## wurtzite gallium(III) nitride (space group P63mc), Zn-Sc pair (ZnGa–ScGa), charge 0, spin 1/2, about Cs symmetry, nucleus: Zn with 4 N at 1.97 to 2.22 Å, part of the defect, 2.22 Å from the atom with the most spin
PBEsol on HSE06 geometries results
zinc-67 nuclear quadrupole coupling constant (NQCC): 36.5 MHz
site spin magnetisation (Voronoi-cell integration): 0.036 electrons

## gaseous PdCp2, name: bis(cyclopentadienyl)palladium
binary-encounter-Bethe (BEB) theory on G0W0 levels//ωB97X-D3(BJ) results
remark: not checked against measurements; a ground state's spin is unsure
total electron ionization cross section at 50 eV: 30.9 Å²
total electron ionization cross section at 70 eV: 32.2 Å²
total electron ionization cross section at 100 eV: 31.2 Å²
total electron ionization cross section at 200 eV: 24.7 Å²
total electron ionization cross section at 500 eV: 14.5 Å²
total electron ionization cross section at 1000 eV: 8.82 Å²

## single Ti atom adsorbed on Al(111) at a biaxial strain of −1.5%
r2SCAN+rVV10 results
remark: this method missed its lab check on metal adatoms
E_ads (vs. isolated atom, negative = bound): -2.930 eV

## carborundum (SiC) (space group P63mc), wurtzite phase, under uniaxial tensile stress in the [2-1-10] direction
DFT (r2SCAN) results
shortest interatomic distance d(Si–C) at the highest stress for pairs that were neighbours before straining: 1.87 Å
max. Si-C interatomic distance at max. stress (zero-strain neighbor list): 2.18 Å

## HCHO on the TMM-covered Ru(0001) surface (2.9 TMM nm⁻²), 1.02 nm² cell, tmm: trimethylenemethane
rev-vdW-DF2 results
remark: this method missed its lab check on clean surfaces
adsorption energy E_ads (negative = bound): -1.09 eV
E_ads − E_ads(clean surface), positive if weaker: 0.31 eV

## C_O-H complex near the a-HfO2/a-In3GaZn2O8 interface, distance from interface 1 into the amorphous In3GaZn2O8: 2.5 Å
TASK results
remark: one site in one model; a metastable level in HSE06; the glass itself may hold the carrier; the passivant doesn't stay bonded at the defect; includes a wider rearrangement of the stack; its depth differs with its charge; the same calculation in HSE06 missed its lab check
(+4/+3) charge transition level above the VBM of amorphous In3GaZn2O8: 1.20 eV

## amorphous indium gallium zinc oxide with an atomic ratio of In:Ga:Zn = 1:2:1, O atom (neighbours Ga at 1.88 Å (which has 4 O), In at 2.07 Å (4 O), Zn at 2.09 Å (4 O), Ga at 2.11 Å (5 O); 2.47 Å from the defect) at an O vacancy (charge +2; the missing O was bonded to 2 In, 1 Ga and 1 Zn; nearest metals Ga at 2.1 Å, In at 2.3 Å, Zn at 2.6 Å, In at 3.1 Å and Zn at 3.3 Å)
DFT (r2SCAN) results
remark: not checked against measurements; a learned potential made the glass; without the cell's charged background, about 0.2 eV higher per unit of positive charge; with the core hole its sign may differ
initial-state O 1s core-level shift (CLS) from the mean O binding energy in the defect-free film: 0.85 eV
initial-state O 1s core-level shift (CLS) from the same atom's binding energy in the pristine structure: 0.63 eV

## one Sc atom on free-standing monolayer 1H-MoTe2 with O in place of one Te of the upper face
rev-vdW-DF2 on r2SCAN+rVV10 geometries results
remark: not checked against measurements; the highest hop lies on one face, not in the crossing; at its deepest site the atom has taken the place of one Mo, which it pushed off
penetration barrier through the sheet from the most stable site: 3.10 eV

## an As vacancy near the interface of pseudomorphic In0.5Al0.5As on In0.5Ga0.5As(001), 8.1 Å into the In0.5Al0.5As from interface 2, at a site bonded to 2 Al + 2 In
HISS results
remark: one site in one model; one charge is only metastable; includes a wider rearrangement of the stack; the same calculation in HSE06 missed its lab check
Fermi level position above the In0.5Ga0.5As VBM where the stable charge state changes between -1 and -2: 1.48 eV

## Ga_Al near the a-Al2O3/a-InGaZnO4 interface, 4.9 Å from interface 2 in a-Al2O3, coordinated by 5 O
hybrid DFT (HSE06) results
remark: one site in one model
total spin moment in charge state 0: 0.00 μB
nearest-neighbor distance of the Ga atom, to O, charge state 0: 1.850 Å
IAO charge of the Ga atom, charge state 0: 1.17 e

## amorphous indium gallium zinc oxide with an atomic ratio of In:Ga:Zn = 3:2:1, Zn atom (bonded to 5 O; 3.72 Å from the defect) at an O vacancy holding one H (charge -1; as H on metal; the missing O was bonded to 2 In, 1 Ga and 1 Zn; nearest metals Ga at 1.6 Å, In at 2.1 Å, In at 2.2 Å, Zn at 2.9 Å and Zn at 3.0 Å)
DFT (r2SCAN) results
remark: such values missed their lab check; a learned potential made the glass; it may ionize in a larger cell; metals trap two of the electrons, and in HSE06 such forms are almost never as stable as charge +1
C_Q(⁶⁷Zn): 6.6 MHz
EFG tensor asymmetry: 0.46

## 2H-molybdenum(IV) telluride (space group P63/mmc), Rh dopant on a Mo site (RhMo)
r2SCAN+rVV10 with HSE06 band edges results
remark: a further charge may be stable
highest stable defect charge state: 1 e
lowest value of q among the stable charge states: -1 e

## adsorbed Mo(C6H6)(CO)3 on Mo(110) with preadsorbed CO at 9.1 per nm², A = 1.75 nm²
rev-vdW-DF2 results
remark: this method missed its lab check on clean surfaces; it may split as it lands
E_ads − E_ads(clean surface), positive if weaker: 0.55 eV

## the reaction CHC* → C2* + H* on Ir(100)
optB88-vdW//rev-vdW-DF2 results
remark: not checked against measurements
ΔE_rxn (species adsorbed separately): 0.73 eV

## amorphous In-Ga-Zn oxide (In:Ga:Zn = 3:1:1), O atom (neighbours Ga at 1.80 Å (which has 4 O), In at 2.04 Å (5 O), In at 2.32 Å (6 O); 3.34 Å from the defect) at an O vacancy holding one H (charge -1; as H on metal; the missing O was bonded to 2 In and 2 Zn; nearest metals Zn at 1.7 Å, In at 2.2 Å, Zn at 2.3 Å, In at 2.6 Å and Zn at 3.7 Å)
HSE06 on r2SCAN geometries results
remark: such values missed their lab check; a learned potential made the glass; it may ionize in a larger cell; metals trap two of the electrons, and in HSE06 such forms are almost never as stable as charge +1
¹⁷O NMR quadrupolar coupling parameter C_Q: -4.65 MHz
EFG tensor asymmetry: 0.71

## amorphous In2O3, In atom (bonded to 6 O at 2.13 to 2.25 Å), defect-free, quenched sample 6
LAK on r2SCAN geometries results
remark: such values missed their lab check, which had only other elements; a learned potential made the glass
¹¹⁵In nuclear quadrupole coupling constant (C_Q): -155 MHz

## zincblende indium(III) phosphide, Zr dopant on an In site (ZrIn), most stable geometry for each charge state
hybrid DFT (HSE06) results
trace of the relaxation volume tensor for q = +1, EF at the VBM: 3.5 Å^3
Ω_rel for q = +1 with EF at the conduction-band minimum: 17.7 Å^3
sensitivity of the defect formation energy to biaxial tensile strain in the (001) plane, charge state +1, electron chemical potential at the VBM: -14 meV/%
strain derivative of the defect formation energy under uniaxial tension along [110], charge state +1, Fermi level at the VBM: -7 meV/%

## a-SiO2 carrying 2.1 trimethylsilyloxy groups and 2.1 OH per square nanometre, C atom (in C5H8O2; bonded to O and 2 C, and to C of the surface) of reacted acetylacetone (enol) (turned into C6H11O2 (with CH3 from the slab, on Si)), adsorbed at a surface density of 0.69 × 10¹⁴ per cm²
HSE06 ΔSCF on r2SCAN+rVV10 geometries results
remark: not checked against measurements; one small patch, and a learned potential made the glass; the surface is metastable, as it has a lower form; other products may be lower
C 1s core-level binding energy shift ΔEB referenced to C bonded to O and 2 C in the free Hacac molecule (1.25, 1.43 and 1.50 Å from its heavy neighbors): -1.50 eV

## amorphous In-Ga oxide (In:Ga = 3:1), O atom (bonded to 2 In and 1 Ga; 3.26 Å from the defect) at an O vacancy (charge +2; the missing O was bonded to 2 In and 1 Ga; nearest metals Ga at 2.0 Å, In at 2.5 Å, In at 3.0 Å, In at 3.2 Å and Ga at 3.4 Å)
DFT (r2SCAN) results
remark: not checked against measurements; a learned potential made the glass; includes a lasting rearrangement of the glass; without the cell's charged background, about 0.2 eV higher per unit of positive charge; with the core hole its sign may differ
initial-state O 1s core-level shift (CLS) from the mean O binding energy in the defect-free film: -0.40 eV
initial-state O 1s core-level shift (CLS) from the same atom's binding energy in the pristine structure: -0.07 eV

## TiO2 in the rutile structure with Ti partially replaced by Lu and Ta (1 and 1, respectively, in 16 formula units), lowest-energy config. found, zero-stress cell, s.g. Cm, ideal-rutile axes a ≤ b, monodomain, const. strain, 0 K
r2SCAN+rVV10 with PBEsol's Born charges and ε∞ results
remark: this method missed its lab check; the rutile cell can't hold a distortion that may lower it; functionals disagree on how polar it is; the cell is polar, so this may be a frozen ferroelectric's response; undoped rutile TiO2 comes out much too soft
differential permittivity along b averaged over fields from −1 to +1 MV/cm: 212
change in b-axis polarization from 0 to 1 MV/cm, for the stiffer sign of the field: 18.35 μC cm⁻²
b-axis energy storage density (ESD) at 1 MV/cm in the stiffer sense: 7.27 J/cm³
b-axis polarization induced by a 1 MV/cm field of the softer polarity: 19.05 μC cm⁻²
volumetric capacitive energy density at 1 MV cm⁻¹ along b, for the field sign giving the larger induced polarization: 7.80 J/cm³

## α-calcium difluoride, Ge interstitial (Ge_i), ground-state configuration along the migration path
DFT-PBEsol results
remark: not checked against measurements
Ω_rel at q = 0: 34.1 Å^3

## the gas-phase reaction SnH3Ph → SnH3 + Ph
a collision-limit estimate on CCSD(T)//PBE0-D3(BJ) results
remark: not checked against measurements
log10 of the upper limit to the high-pressure-limit rate constant (s⁻¹) at 200 °C: -17.8
log10 of the upper limit to the high-pressure-limit rate constant (s⁻¹) at 300 °C: -11.5
log10 of the upper limit to the high-pressure-limit rate constant (s⁻¹) at 400 °C: -7.1

## monoclinic hafnium dioxide (space group P21/c), vacancy-Nb pair (VHf–NbHf), defect charge of -3
DFT (r2SCAN) results
net atomic charge from Bader analysis for one O atom 3.3 Å from the center of the defect: -1.36 e
net atomic charge from Bader analysis for one Hf atom 3.3 Å from the center of the defect: 2.63 e
O QTAIM charge (single atom, 3.5 Å from the defect centre, lower-valued of 2 site types there): -1.35 e
q_Bader(O) for one atom 3.5 Å from the defect center (higher of 2 distinct values at this distance): -1.27 e
net atomic charge from Bader analysis for one Hf atom 3.6 Å from the center of the defect: 2.59 e
net atomic charge from Bader analysis for one O atom 3.9 Å from the center of the defect: -1.35 e

## Pca2₁ HfO2 with La on 6.25% and Nb on 6.25% of the cation sites, (001)-oriented film at +2% epitaxial strain, biaxial, one Hf28La2Nb2O64 special quasirandom structure, uniform switching in which polar layers become spacers and vice versa
HSE06 on r2SCAN+rVV10 geometries results
calculated Eg (at the transition state): 4.7 eV